| Formula | Symmetry | Theory | Remark | Result | observed |
|---|---|---|---|---|---|
| TiRhCu<sub>2</sub> | P4/mmm | SG4 | - | volume 12.9 Å³/atom | - |
| Rh<sub>3</sub>CuAl<sub>4</sub> | P4/mmm | PBEsol | - | formation energy -0.88 eV/atom | - |
| AlWCN | P3m1 | PBEsol | - | bulk modulus 221 GPa | - |
| MnGa2 | P4/mmm | HSE06 | doubtful | volume 18.4 Å³/atom | - |
| tetragonal RbSrH2F | #123 | PBEsol | without LO-TO splitting | highest zone-center phonon frequency 1100 cm-1 | - |
| V<sub>3</sub>MoW | Cmcm | HSE06 | - | formation energy -0.09 eV/atom | - |
| BeZn<sub>2</sub>SeTe<sub>2</sub> | Imm2 | PET-OMAD-S+D3(BJ) (machine-learned potential) | - | volume 23.1 Å³/atom | - |
| Ti<sub>2</sub>NbTa<sub>3</sub>N<sub>6</sub> | R3 | r²SCAN | - | volume 10.5 Å³/atom | - |
| Y<sub>2</sub>IrAgC | P4/mmm | WC | - | density of states within about 0.2 eV of the Fermi level 0.324 states/eV per atom | - |
| SrRhGe3 | I4mm | HSE06 | without LO-TO splitting | highest zone-center phonon frequency 240 cm-1 | - |
| DyGeTe3 | P-31m | rVV10 | doubtful | density of states within about 0.2 eV of the Fermi level 1.293 states/eV per atom | - |
| NbWSiC<sub>3</sub> | P3m1 | LDA | - | volume 12.0 Å³/atom | - |
| LaSeCl | Pmmn | r2SCAN+D3(BJ) | - | volume 29.3 Å³/atom | - |
| BaHfF6 | R-3m | LDA (VWN) | - | mean electron effective mass 0.70 m_e | - |
| Pt | Fm-3m | PBEsol | - | Poisson's ratio (Hill average) 0.394; longitudinal speed of sound in a polycrystal 4.187 km/s; transverse speed of sound in a polycrystal 1.750 km/s; elastic Debye temperature 238.9 K | Poisson's ratio 0.39 (fcc, 293 K), longitudinal speed of sound 3988 m/s (polycrystal, 293 K), transverse speed of sound 1730 m/s (293 K), Debye temperature 225 K (fcc, 298 K) |
| Rb<sub>2</sub>SeCl<sub>4</sub>Br<sub>2</sub> | I4/mmm | r2SCAN+D4 | - | mean electron effective mass 0.51 m_e | - |
| Sn<sub>3</sub>Te<sub>2</sub>Se | P-3m1 | PET-OMat-S (machine-learned potential) | - | lowest optical phonon at the zone centre (negative if imaginary) -33.97 cm⁻¹ | - |
| WMo<sub>4</sub> | R-3m | HSE06 | without LO-TO splitting | highest zone-center phonon frequency 253 cm-1 | - |
| ScIn<sub>2</sub> | P6/mmm | OFR2 | - | volume 22.3 Å³/atom | - |
| CdHgZn<sub>2</sub>Te<sub>4</sub> | P-4m2 | PBEsol | - | elastic constant C13 38.27 GPa; elastic constant C33 61.36 GPa; elastic constant C44 24.90 GPa; Poisson's ratio (Hill average) 0.325; longitudinal speed of sound in a polycrystal 3.307 km/s; transverse speed of sound in a polycrystal 1.685 km/s | - |
| SnGeSi | P-3m1 | GFN1-xTB (tight binding) | - | lowest optical phonon at the zone centre (negative if imaginary) 33.59 cm⁻¹ | - |
| KGeO3 | P4mm | r²SCAN | - | density of states within about 0.2 eV of the Fermi level 1.028 states/eV per atom; Drude plasma energy (mean over directions) 2.579 eV; Drude plasma energy (in the basal plane) 3.147 eV; Drude plasma energy (along c) 0.376 eV; resistivity times mean free path, ρλ (mean over directions) 20.77 10⁻¹⁶ Ω m²; resistivity times mean free path, ρλ (in the basal plane) 14.68 10⁻¹⁶ Ω m² | - |
| BeHgS<sub>2</sub> | I-42d | PBEsol | - | hole mass (harmonic mean over directions) 0.473 m_e; shear modulus (Hill average) 34.20 GPa; Young's modulus (Hill average) 89.39 GPa; elastic constant C11 113.2 GPa; elastic constant C12 65.50 GPa | - |
| LuIrF6 | R-3 | PBEsol+U | doubtful | hole mass (harmonic mean over directions) 4.255 m_e | - |